Within HSE06-D3(BJ)//r²SCAN+rVV10, the etch step (*Ge)2(*GeH)GeH + HCl(g) → (*Ge)2GeHCl + *GeH2 (HCl breaking the Ge-Ge dimer bond) on H-terminated Ge(100)-(2×1) (one H per dimer atom) (simulation cell of 1.28 nm²) (remark: not checked against measurements) is found to have an adsorption energy before reaction (negative if bound) of -0.25 eV.
Within HSE06-D3(BJ)//r²SCAN+rVV10 with a CCSD(T) cluster correction, the etch step (*Si)(*SiH)Si(OH)2 + H2O(g) → (*Si)Si(OH)3 + *SiH2 (H2O breaking the Si-Si chain bond; once the site has reacted with 1 H2O) on Si(110) with a monolayer of H (one on each outermost Si atom) (simulation cell of 1.25 nm²) (remark: not checked against measurements) is found to have an adsorption energy before reaction (negative if bound) of -0.42 eV and a reaction energy (from the separated reactants to the product) of -0.41 eV.
The reaction O-H* + Ge(OMe)4 → O-Ge(OMe)3* + MeOH (first ligand exchange) on SiO2(101) (α-cristobalite, 4.9 single silanols/nm²) (in-plane supercell area of 1.63 nm²) was studied in r²SCAN+rVV10 (remark: not checked against measurements), where its adsorption energy before reaction (negative if bound) equals -1.17 eV, its reaction energy (from the separated reactants to the separated products) equals -0.77 eV, its reaction energy (from the separated reactants to the separated products, at the best site found) equals -0.82 eV, its reaction energy (from the separated reactants to the adsorbed products, before desorption) equals -1.36 eV and its desorption energy of the gaseous product equals 0.59 eV.
Within r²SCAN+rVV10, the ligand transfer F* + AlCl2(CH3) → Cl* + AlFCl(CH3), which hands Cl to a top Al atom (originally bonded to 2 O and 2 F) on fluorinated α-Al2O3(0001), with 10.2 F per nm² (1.37 nm² cell) (remark: not checked against measurements; the starting site has a lower form) is found to have an adsorption energy before reaction (negative if bound) of -1.67 eV, a reaction energy (from the separated reactants to the separated products) of -0.04 eV, a reaction energy (from the separated reactants to the adsorbed products, before desorption) of -1.42 eV and a desorption energy of the gaseous product of 1.39 eV.